Simulation summary

At the r2SCAN+rVV10 level, a (11$\bar{2}$0) slab of LaNiGe [P6$_{3}$/mmc] (8.2 Å film) shows a DOS near E$_{F}$ (about ±0.2 eV) of 1.096 states/eV per atom. According to DFT-HSE06, a neutral Ir-on-Ni antisite in Ir2RhNiAl4 [P4mm] (32-atom cell) has a DOS near E$_{F}$ (about ±0.4 eV) of 0.208 states/eV per atom. According to vdW-DF2, the N$_{O}$ defect in barium iron niobate [Fm$\bar{3}$m] (1 in 24) (remark: not the ground state; doubtful: it includes the strain energy of another functional's geometry) has an energy of substitution of 4.32 eV. According to PET-MAD-S 1.6 (machine-learned potential), NaSnF$_{2}$Br [P2$_{1}$/m] has an isotropic shear modulus μ (Hill approximation) of 9.61 GPa, a VRH Young's modulus of 25.64 GPa, a VRH Poisson's ratio of 0.334, an aggregate compressional wave velocity V$_{P}$ of 3.043 km s⁻¹, a polycrystalline transverse sound velocity of 1.520 km s⁻¹ and a Debye temperature (elastic) of 184.8 K. According to DFT-r2SCAN, Hf$_{3}$ZrNi$_{4}$Ga$_{2}$Bi$_{2}$ [C2] has a m$_{e}$* of 0.56 m₀. At the PBEsol+D3(BJ) level, the (100) surface of SrTe3 [P-421m] (7.8 Å film) shows a γ$_{surf}$ of 0.58 J m⁻². According to PET-OMAD-S (machine-learned potential), BeZnS$_{2}$ [Pna2$_{1}$] (remark: without LO-TO splitting) has a highest Γ-point phonon frequency of 575 cm⁻¹. At the DFT-PBEsol level, the neutral Ga$_{Nb}$ defect in Nb$_{2}$Zn$_{3}$Ga [R$\bar{3}$m] (24-atom cell) shows a DOS near E$_{F}$ (about ±0.4 eV) of 0.473 states/eV per atom. At the DFT-r2SCAN level, the neutral Sn$_{Sb}$ defect in La$_{4}$SnSb$_{2}$ [I$\bar{4}$2d] (28-atom cell, from the pure elements) shows a formation enthalpy of 0.94 eV. According to DFT-r2SCAN, the (100) surface of SrAgGe3 [I4mm] (6.8 Å film) has a work function Φ of 3.89 eV. At the DFT-r2SCAN level, Ir$_{5}$CoAl$_{4}$ [P4/mmm] shows an enthalpy of formation of -0.81 eV per atom. According to DFT-r2SCAN, CaY4Rh5 [P4/mmm] has a unit-cell parameter a of 3.423 angstrom, a cell length c of 16.99 angstrom, a mass per unit volume of 7.592 g/cm^3, a mean nearest-neighbour distance of 2.925 angstrom and a shortest nearest-neighbor distance of 2.876 angstrom. At the PBEsol+DMFT level, the Co$_{Zn}$ defect in zinc-blende ZnS (25% Co) shows a largest lasting magnetic moment of any d shell in the paramagnetic regime of 2.821 μ_B and a maximum instantaneous local moment of a d shell of 2.859 μ_B. At the DFT-r2SCAN level, the Ge$_{Al}$ defect in LaYAl$_{2}$ [P4/mmm] (1 in 16) shows an energy of substitution of -0.59 eV. At the DFT-HSE06 level, the Ag$_{In}$ defect in thortveitite-type indium disilicate (1 in 6) shows a unit-cell parameter a of 6.616 angstrom, a unit-cell parameter b of 8.654 angstrom, a cell length c of 4.711 angstrom, a mean dopant–neighbour distance over the 6 closest atoms of 2.179 angstrom and a volume change per atom of -0.093 %. At the vdW-DF level, ST12 germanium shows a calculated maximum bandgap in the neighbourhood of the Fermi energy of 0.486 eV and a calculated energy of the lowest unoccupied state relative to the highest occupied state of 0.486 eV. At the DFT-HSE06 level, the (10-10) surface of Rb2LiTiCl6 [P-3m1] (12.1 Å film) shows an E$_{vac}$ − E$_{VBM}$ of 5.27 eV. At the MVS level, the (10-10) surface of Ba2Mg6Sn3 [P-62m] (22.7 Å film) shows a DOS near E$_{F}$ (about ±0.2 eV) of 0.275 states/eV per atom. According to BLYP, the neutral Pd$_{W}$ defect in Mg$_{2}$WPd$_{9}$ [P4/mmm] (48-atom cell) has a DOS near E$_{F}$ (about ±0.4 eV) of 0.786 states/eV per atom. At the DFT-HSE06 level, a (100) slab of Sn$_{2}$MnTe$_{4}$ [C2/m] (20.3 Å film) shows a DOS near E$_{F}$ (about ±0.2 eV) of 0.386 states/eV per atom, a spin polarization P close to the Fermi level of 5.76 % and a max. atomic spin moment m$_{s}$ of 4.357 μ_B. At the DFT-PBEsol level, the neutral V$_{Te}$ defect (site 3 of 3) in Pb$_{6}$SeTe$_{5}$ [Pmmm] (24-atom cell) shows a calculated energy of the lowest unoccupied state relative to the highest occupied state of 0.177 eV. At the DFT-r2SCAN level, CuTiGe [Pnma] shows a unit-cell parameter a of 6.265 angstrom, a unit-cell parameter b of 3.798 angstrom, a cell length c of 7.247 angstrom, a mass per unit volume of 7.090 g/cm^3, a mean nearest-neighbour distance of 2.470 angstrom and a shortest nearest-neighbor distance of 2.380 angstrom. According to DFT-HSE06, the Cl$_{C}$ defect (site 3 of 8) in 24R-silicon carbide [R3m] (3.12% Cl) has a calculated energy of the lowest unoccupied state relative to the highest occupied state of 0.000 eV. According to DFT-HSE06, a (001)-oriented slab of NiCu (about 12 Å thick) has a magnetization M of 0.42 μB/atom.